Computed values

Ag4Al3 (P1), neutral Ag vacancy defect (Vac_Ag) (site 4 of 4), 28-atom cell, Al-rich growth conditions
functional: LDA
remark: doubtful: it includes the strain energy of another functional's geometry
formation energy: 1.02 eV

Nb5BGe3 (P6_3/mcm), neutral Nb vacancy defect (Vac_Nb) (17-fold site), pure-element reservoirs, 36-atom supercell
functional: AM05
remark: doubtful: it includes the strain energy of another functional's geometry
formation energy: 3.06 eV